Simulation summary

Q: What does r²SCAN give for RhNi2Al3 (101) (P4/mmm) (film thickness 13.8 Å)?
A: The surface energy per unit area is 2.38 J/m².

Task: estimate the vdW-DF-cx result for NiIn3 (100) (P42/mnm) (film thickness 6.8 Å) (remark: doubtful: it includes the strain energy of another functional's geometry).
Answer: surface energy per unit area 0.97 J/m²

Q: What does WC give for Cd5STe4 (100) (Imm2) (film thickness 4.5 Å) (remark: doubtful: it includes the strain energy of another functional's geometry)?
A: The surface energy per unit area is 0.30 J/m².

Q: What does PBEsol give for the (110) surface of Ti3Ni5 (P4/mmm) (8.7 Å film)?
A: The surface energy per unit area is 2.06 J/m².

Task: estimate the r2SCAN+D3(BJ)-ATM result for SrIn2P2 (11-20) (R-3m) (film thickness 8.2 Å).
Answer: surface energy per unit area 0.89 J/m²

Task: estimate the PBEsol result for Ti6CO2 (001) (Pnnm) (film thickness 8.9 Å).
Answer: surface energy per unit area 2.14 J/m²

Q: What does r2SCAN+D3(BJ) give for SrAgBiSe3 (010) (P21/m) (film thickness 4.2 Å)?
A: The surface energy per unit area is 0.55 J/m².

Task: estimate the HSE06 result for Ti5ZnSb2 (101) (I4/mcm) (film thickness 6.9 Å) (remark: doubtful: it includes the strain energy of another functional's geometry).
Answer: surface energy per unit area 1.68 J/m²

Q: What does HSE06 give for the (100) surface of Ti2Si (I4/mcm) (9.1 Å film) (remark: doubtful: it includes the strain energy of another functional's geometry)?
A: The surface energy per unit area is 2.95 J/m².

Task: estimate the HSE12s result for the (010) surface of HfNb2Sn (P21/m) (7.2 Å film) (remark: doubtful: it includes the strain energy of another functional's geometry).
Answer: surface energy per unit area 2.19 J/m²

Task: estimate the SOGGA result for the (110) surface of Y3Ag2Al (P4/mmm) (10.1 Å film) (remark: doubtful: it includes the strain energy of another functional's geometry).
Answer: surface energy per unit area 1.25 J/m²

Task: estimate the PBEsol+D3(BJ) result for Sr4SbTe2Cl (100) (I4/mmm) (film thickness 9.8 Å) (remark: doubtful: it includes the strain energy of another functional's geometry).
Answer: surface energy per unit area 0.61 J/m²

Task: estimate the PET-OMAD-S (machine-learned potential) result for the (100) surface of Hf5NbIn2 (I4/mmm) (6.5 Å film).
Answer: surface energy per unit area 1.53 J/m²

Q: What does WC give for Pt2NiSi4 (10-11) (R-3m) (film thickness 9.7 Å) (remark: doubtful: it includes the strain energy of another functional's geometry)?
A: The surface energy per unit area is 1.22 J/m².

Task: estimate the r2SCAN+rVV10 result for AuAsTe (100) (C2/m) (film thickness 17.7 Å) (remark: doubtful: it includes the strain energy of another functional's geometry).
Answer: surface energy per unit area 0.41 J/m²

Q: What does BEEF-vdW give for the (100) surface of In4AlAs5 (I-4) (4.7 Å film) (remark: doubtful: it includes the strain energy of another functional's geometry)?
A: The surface energy per unit area is 0.82 J/m².

Q: What does PET-OMat-S (machine-learned potential) give for the (10-10) surface of LiC6 (P6/mmm) (11.2 Å film)?
A: The surface energy per unit area is 3.78 J/m².

Task: estimate the r2SCAN+rVV10 result for Zr3Ni4Si2 (10-10) (P-62m) (film thickness 10.9 Å).
Answer: surface energy per unit area 2.51 J/m²

Task: estimate the r2SCAN+D4 result for Sr2SiO4 (001) (Fddd) (film thickness 16.1 Å) (remark: doubtful: it includes the strain energy of another functional's geometry).
Answer: surface energy per unit area 0.89 J/m²

Task: estimate the SOGGA result for K3LaBr6 (11-20) (R-3) (film thickness 4.1 Å) (remark: doubtful: it includes the strain energy of another functional's geometry).
Answer: surface energy per unit area 0.23 J/m²

Q: What does r²SCAN give for Cu2Sb3 (11-20) (R-3c) (film thickness 14.0 Å) (remark: doubtful: this method may have relaxed the cell to another structure than the given one)?
A: The surface energy per unit area is 0.38 J/m².

Q: What does r²SCAN give for FrAsH (010) (C2/m) (film thickness 8.6 Å)?
A: The surface energy per unit area is 0.38 J/m².

Q: What does MS1 give for the (100) surface of GaAlSb2 (Pmn21) (13.0 Å film) (remark: doubtful: it includes the strain energy of another functional's geometry)?
A: The surface energy per unit area is 0.54 J/m².

Q: What does rev-vdW-DF2 give for SrCa5S6 (010) (C2/m) (film thickness 12.1 Å) (remark: doubtful: it includes the strain energy of another functional's geometry)?
A: The surface energy per unit area is 1.14 J/m².